## SiH<sub>3</sub>Cl adsorbate on Si-terminated NbSi<sub>2</sub>(10-12) bearing 5.2 I atoms nm⁻², lateral cell area: 1.53 nm²
r²SCAN+rVV10//rev-vdW-DF2 results
remark: the same calculation in rev-vdW-DF2 missed its lab check on clean surfaces; an adsorbed state may be short-lived; it binds differently on the clean surface
change in adsorption energy from the clean surface (positive if weaker): 0.56 eV

## two-dimensional GeSe monolayer with the SnS-type lattice, at +4% strain along the zigzag axis with the other axis held, in a form that is relaxed from a start with the two planes slid opposite ways, and the metals close together between the chalcogens, on the polar form's lattice
r²SCAN results
remark: not checked against measurements
energy relative to the polar form: -40.54 meV per 4-atom cell

## uncovered amorphous HfO<sub>2</sub> surface, etch step NF3(g) → 2 F (each on 1 Hf) + NF (on 1 O), with the surface's Hf-O parted (NF3 breaking its N-F bond), A = 1.19 nm² per surface cell
transition-state theory on rev-vdW-DF2//r²SCAN+rVV10 results
remark: not checked against measurements; one patch of a glass that a learned potential made
log10 of the rate of crossing the barrier in s⁻¹ (from the gas at 1 Torr, per free site, 600 °C): 3.9

## SiO<sub>2</sub> (amorphous, free surface OH: 1.4 nm⁻²), etch step (*O)3Si(OH) + HCl(g) → (*O)2SiCl(OH) + *OH (HCl breaking the Si-O back bond), scission of the 1.66 Å bond at the Si with starting Si-O bonds of 1.62, 1.63, 1.65 and 1.66 Å, in-plane cell area 1.45 nm²
rev-vdW-DF2//r²SCAN+rVV10 results
remark: r2SCAN+rVV10 missed its lab check on barriers; one patch of a glass that a learned potential made; one site of one small amorphous model; the surface is metastable, as it has a lower form
activation barrier (from the adsorbed state): 0.84 eV
transition-state energy (relative to the separated reactants): 0.47 eV
reverse barrier: 1.64 eV

## beta-Ga2O3 [C2/m], Ca on Ga's site next to Fe on Ga's site, charge -1, spin 5/2, on the Ga site with 6 O at a mean 2.00 Å and the Ga site with 6 O at a mean 2.00 Å, about C1 symmetry, nucleus: O with 3 Ga at 1.85 to 2.11 Å and 1 Fe at 2.08 Å, 2.08 Å from the atom with the most spin
HSE results
net p spin on the atom (in its PAW sphere): 0.063 electrons

## SiH<sub>3</sub>N(CH<sub>3</sub>)<sub>2</sub>* dissociation to N(CH<sub>3</sub>)<sub>2</sub>* and SiH<sub>3</sub>* on the Si-terminated TaSi<sub>2</sub>(10-12) surface at a precoverage of 7.9 Br nm⁻², lateral cell area: 1.53 nm²
harmonic transition-state theory on rev-vdW-DF2 results
remark: this method missed its lab check on clean surfaces' barriers; the surface itself rearranges; an adsorbed state may be short-lived; it may split as it lands; the layer has a lower arrangement that the search missed; the saddle has no imaginary mode on a rigid slab; the layer rearranges into a higher form than its reference, and a lower one may exist; may include a further rebuilding of the surface; a lower path, on which other bonds change too, may exist; may be too fast, as any rise to the separated fragments isn't counted
log10 of the forward rate constant in s⁻¹ (200 °C): -27.9
log10 of the forward rate constant in s⁻¹ (300 °C): -21.4
log10 of the forward rate constant in s⁻¹ (400 °C): -16.9

## interstitial O in amorphous In-Ga-Zn-O with an In:Ga:Zn atomic ratio of 1:3:2, site hosting a peroxide anion at net defect charge 0, cation–O distances 1.92 Å (Ga) and 2.12 Å (Zn) for one atom, 1.89 Å (Ga) and 2.00 Å (Zn) for the other
DD-PBE0 results
remark: a learned potential made the glass; not checked against measurements, and a related check on crystals missed; a single hole may be bound too weakly; one site in one model; includes a lasting rearrangement of the glass
transition level below conduction band (-1/-2): 2.03 eV
transition level above valence band (-1/-2): 1.92 eV

## Cu thermal ALD on the Cu(111) surface with sequential Cu(dmap)2, O<sub>3</sub> and H<sub>2</sub> pulses, doses: 10 Pa for 2 s then 100 Pa for 10 s then 100 Pa for 10 s, with 5 s purges, dmap: 1-dimethylamino-2-propoxide
a mean-field microkinetic model on r²SCAN+rVV10//rev-vdW-DF2 (worse than guessing on published processes) results
remark: this model missed its lab check; deposition by the precursor itself is probably false at low temperatures; the precursor already loosens a ligand as it lands; the model has no sink for the precursor's carbon, so any that stays limits growth; saturation is unsure, as dense layers rebuild the surface; no growth of Cu, with solid CuO favoured; that may be false, as this functional puts deposition too far uphill
net Cu growth per cycle (100 °C): 0.018 atoms/nm²

## H at an interstitial site in amorphous Sn-Zn oxide (Sn:Zn = 1:1 at. ratio), charge state -1, hydroxyl group, O–Zn bonds 2.02 and 2.18 Å, O–Sn bond 2.16 Å, nearest H···O contact 1.73 Å
r²SCAN results
remark: a learned potential made the glass; this method's wavenumbers just missed their lab check
harmonic O-H stretch wavenumber: 3232 cm-1
O-H bond length: 0.988 Å
Bader charge of H: 0.62 e

## V_O near the interfaces of a ZrO<sub>2</sub>/SiO<sub>2</sub> bilayer on Si(001), second SiO<sub>2</sub>/ZrO<sub>2</sub> interface (3), 0.4 Å into the amorphous SiO<sub>2</sub>, mixed site with 1 Si and 2 Zr bonds
HSE results
remark: one site in one model; a metastable level; not converged with the cell's size; this method missed its lab check
transition level above valence band of Si (+2/+1): 0.74 eV
transition level below conduction band of Si (+2/+1): 0.39 eV
transition level above valence band of amorphous ZrO2 (+2/+1): 4.04 eV
transition level below conduction band of amorphous ZrO2 (+2/+1): 1.03 eV
transition level above valence band of amorphous SiO2 (+2/+1): 4.58 eV
transition level below conduction band of amorphous SiO2 (+2/+1): 2.89 eV

## MgO (magnesium oxide), missing oxygen atom complexed with boron at the magnesium position (v<sub>O</sub>–B<sub>Mg</sub>), charge 0, spin 1/2, about Cs symmetry, nucleus: Mg with 5 O at 2.05 to 2.13 Å and 1 B at 2.48 Å, 2.48 Å from the atom with the most spin, mean of 2 alike
HSE results
remark: the isotropic part lacks core polarization
principal ²⁵Mg hyperfine value (smallest in size): -8.37 MHz
principal ²⁵Mg hyperfine value (middle in size): -8.43 MHz
principal ²⁵Mg hyperfine value (largest in size): -11.1 MHz

## cation-codoped polar orthorhombic ZrO<sub>2</sub> containing Sr (3.12% of cation sites) and Nb (6.25% of cation sites), cell and ions relaxed to zero stress, single Zr<sub>29</sub>Nb<sub>2</sub>SrO<sub>64</sub> SQS cell
r²SCAN results
remark: not checked against measurements
Hill bulk modulus: 191 GPa
Hill shear modulus: 101 GPa

## wurtzite GaN alloyed with Mg and W at 12.5% and 4.17% of the cation sites, respectively, cell and ions relaxed to zero stress, single Ga<sub>40</sub>Mg<sub>6</sub>W<sub>2</sub>N<sub>48</sub> SQS cell
r²SCAN+rVV10 results
volume per cation site: 23.23 Å³
c/a ratio: 1.615
mean internal parameter u: 0.3791

## Al(CH₃CH(CH₂)CH₃)Cl₂* → AlCl₂* + CH₃CH(CH₂)CH₃* on the Al-terminated Ni₂Al₃(10-11) surface
harmonic transition-state theory on rev-vdW-DF2 results
remark: this method missed its lab check on barriers
log10 of the forward rate constant in s⁻¹ (200 °C): 2.2
log10 of the forward rate constant in s⁻¹ (300 °C): 4.0
log10 of the forward rate constant in s⁻¹ (400 °C): 5.3
log10 of the backward rate constant in s⁻¹ (300 °C, per site at unit coverages): 5.5
log10 of the reaction probability per collision from the gas (300 °C): 0.0

## MoN [Pnma], dissolved Ta, rich limits set by the pure elements or spontaneous vacancies, ignoring other compounds
optB86b-vdW on r²SCAN geometries results
remark: the same calculation in r2SCAN missed its lab check; the perfect host can distort, which makes this less sure; this route is in doubt
equilibrium activation energy of diffusion by Mo vacancies, from its most stable site (Mo-rich): 3.96 eV
equilibrium activation energy of diffusion by Mo vacancies, from its most stable site (N-rich): 2.88 eV

## orthorhombic TiSi (titanium monosilicide) [Pnma, no. 62], V_Si–I complex, I coordinated by 7 Ti and 3 Si
r²SCAN results
vibrational energy ħω of I in the fixed host (lowest of three modes): 20 meV
vibrational energy ħω of I in the fixed host (middle of three modes): 21 meV
vibrational energy ħω of I in the fixed host (highest of three modes): 22 meV

## CdTe (cadmium telluride), interstitial hydrogen complexed with indium at the cadmium position (H<sub>i</sub>–In<sub>Cd</sub>), charge state 0
r²SCAN results
Bader charge of Te (mean over 3 atoms 2.9 Å from the defect's centre): -0.60 e
Bader charge of Cd (mean over 3 atoms 3.7 Å from the defect's centre): 0.62 e
Bader charge of Te (one atom 3.8 Å from the defect's centre): -0.59 e
Bader charge of Te (mean over 3 atoms 4.4 Å from the defect's centre): -0.58 e
Bader charge of Cd (mean over 2 atoms 4.9 Å from the defect's centre): 0.60 e
Bader charge of Cd (mean over 3 atoms 5.6 Å from the defect's centre): 0.59 e

## In-Ga-O in the amorphous phase (In:Ga at. ratio 2:1), Ga atom (bonded to 5 O; 3.72 Å from the defect) at an O vacancy with one H 2.8 Å away (charge -1; as H on metal; the missing O was bonded to 2 In and 2 Ga; the metals nearest to the vacant site are In at 1.8 Å, Ga at 1.9 Å, In at 2.2 Å, Ga at 2.5 Å and Ga at 3.6 Å)
r²SCAN results
remark: such values missed their lab check; a learned potential made the glass; metals trap two of the electrons, and in HSE06 such forms are almost never as stable as charge +1; includes a lasting rearrangement of the glass
quadrupole coupling C_Q of ⁷¹Ga: -5.6 MHz
field-gradient asymmetry η: 0.49

## amorphous indium gallium zinc oxide with an atomic ratio of In:Ga:Zn = 3:2:1, O atom (bonded to 2 In and 2 Ga; 3.59 Å from the defect) at interstitial H (charge +1; as a hydroxyl; nearest metals Ga at 2.5 Å, In at 2.7 Å, Zn at 2.8 Å, Ga at 3.1 Å and In at 3.1 Å)
r²SCAN results
remark: such values missed their lab check; a learned potential made the glass; includes a lasting rearrangement of the glass
quadrupole coupling C_Q of ¹⁷O: 3.46 MHz
field-gradient asymmetry η: 0.16

## wurtzite AlN [P63mc], Hf on Al's site next to interstitial H, charge -1, spin 1/2, about C1 symmetry
HSE results
net spin on all the Al atoms: 0.37 electrons
net spin on all the H atoms: 0.00 electrons
net spin on all the Hf atoms: 0.31 electrons
net spin on all the N atoms: 0.32 electrons

## lone Zr ad-atom on Rh(111)
transition-state theory on r²SCAN+rVV10 with PBEsol's prefactor results
remark: this method missed its lab check on barriers; the slab's magnetism may be an artefact
rate per path of hopping in the easiest direction (25 °C): 2e+07 s⁻¹
rate per path of hopping in the easiest direction (100 °C): 2.1e+08 s⁻¹
rate per path of hopping in the easiest direction (250 °C): 3e+09 s⁻¹
rate per path of hopping in the easiest direction (400 °C): 1.3e+10 s⁻¹

## an O vacancy with added 2 H near the interface of orthorhombic Hf0.5Zr0.5O2(100) on amorphous SiO2, 3.0 Å into the orthorhombic Hf0.5Zr0.5O2 from interface 1
HSE results
remark: one site in one model; not checked against measurements
binding energy (positive if bound) relative to 2 separate atoms of interstitial H 6.2 Å into the orthorhombic Hf0.5Zr0.5O2 (Fermi level at the CBM of orthorhombic Hf0.5Zr0.5O2): -0.30 eV

## tetragonal MoSi<sub>2</sub> (molybdenum disilicide) [I4/mmm, no. 139], chemical (antisite) disorder, long-range order 0.90, with 1 for full order and 0 for random, initialized ferromagnetically, frozen ions, averaged over directions, 1/ρ = 1/ρ↑ + 1/ρ↓
PBEsol + Kubo-Greenwood results
remark: not checked against measurements; spin mixing could raise it; the true value may be far higher, owing to localization; the host has few or slow carriers, so it may be off severalfold; relaxed without spin
residual resistivity: 427 μΩ cm

## LaCl<sub>3</sub>(10-10) surface, reaction La* + 3 Cl* + 2 CH3SH(g) → La vacancy + LaCl(SCH3)2(g) + 2 HCl(g) at a top La atom (originally bonded to 8 Cl), A = 1.96 nm² per surface cell
HSE06-D3(BJ)//r²SCAN+rVV10 results
remark: r2SCAN+rVV10 missed its lab check on which materials etch
overall reaction energy per atom removed: 6.76 eV

## cubic ordered Ga<sub>0.25</sub>Al<sub>0.75</sub>P [P-43m, no. 215], lithium at the aluminum position (Li<sub>Al</sub>), ordered phase of the alloy
HSE results
transition level above valence band (-1/-2): 0.78 eV
transition level below conduction band (-1/-2): 1.52 eV

## clean Si(001)-2×1, reaction GeH3C4H9(g) → GeH2C4H9* + H* (dissociative adsorption) at neighbouring atoms of two dimers in one row (bare Si and bare Si), 2.36 nm² cell
r²SCAN+rVV10 results
change in the cell's outward dipole (at the transition state, from the surface before the step): 0.48 e Å
Hirshfeld charge of the reacting Ge atom (at the transition state): 0.30 e
Hirshfeld charge of the reacting H atom (at the transition state): -0.07 e

## unpassivated (0001) face of hexagonal La<sub>2</sub>O<sub>3</sub>, ordered monolayer of the phosphonic acid C18H39O3P (R-PO(OH)2 → RPO3H* + H*, R = octadecyl, H* on a surface anion), coverage 3.74 molecules nm⁻², 2 per surface cell
BEEF-vdW on rev-vdW-DF2 geometries results
remark: this kind of calculation missed its lab check; such changes were mostly too negative; protons moved, so the layer isn't quite the equation's product; includes a rearrangement of the surface
change in work function on coating (the step in the vacuum level, with no band bending): 0.35 eV

## gas-phase ligand-exchange reaction SiHCl<sub>2</sub>CH<sub>3</sub> + Al(CH<sub>3</sub>)<sub>3</sub> → SiHCl(CH<sub>3</sub>)<sub>2</sub> + Al(CH<sub>3</sub>)<sub>2</sub>Cl
PW6B95-D3(BJ)//ωB97X-D3(BJ) results
remark: not checked against measurements
activation enthalpy at 298 K (from separated reactants, singlet path): 58.1 kJ/mol

## the second transition state in the aqueous cleavage of the Ge-O bond of Ge(GeH3)2(OH)-OGeH3 (a cluster model of germanium's native oxide) by H2O2 (keeping its O-O bond), 3 further explicit waters, etchant at 1 mol/L, associative path; at this point: H transfer
B3LYP-D4/C-PCM results
Ge-O distance (bond to the leaving group): 1.928 Å
magnitude of the imaginary frequency: 588 cm-1

## CH<sub>3</sub>CH<sub>2</sub>I* → C<sub>2</sub>H<sub>5</sub>* + I* on acac-precovered Ru(0001) (2.5 acac/nm²), 1.59 nm² cell, acac: acetylacetonate
optB88-vdW//rev-vdW-DF2 results
remark: the same calculation in rev-vdW-DF2 missed its lab check on clean surfaces' barriers; the clean surface's cell may differ in width
energy of the transition state less that on the clean surface, both relative to the gas: 0.18 eV

## sinoite (disilicon dinitride oxide), phosphorus at the silicon position complexed with carbon at the nitrogen position (P<sub>Si</sub>–C<sub>N</sub>), charge -1, spin 1/2, about C1 symmetry, nucleus: Si with 1 O at 1.63 Å and 3 N at 1.73 to 1.75 Å, 2.99 Å from the atom with the most spin
PBEsol on HSE06 geometries results
remark: this charge is never the stable one; the isotropic part lacks core polarization
isotropic ²⁹Si hyperfine coupling a: 5.11 MHz
axial ²⁹Si hyperfine coupling b (A∥ = a + 2b): -1.32 MHz

## oxygen vacancy with 2 incorporated fluorine atoms near the interface of amorphous La<sub>2</sub>O<sub>3</sub> on amorphous SiO<sub>2</sub>, 1.8 Å into the a-La<sub>2</sub>O<sub>3</sub> from interface 1
HISS results
remark: one site in one model; a metastable level in HSE06; includes a wider rearrangement of the stack; the same calculation in HSE06 missed its lab check
transition level above valence band of amorphous La2O3 (+1/0): 1.74 eV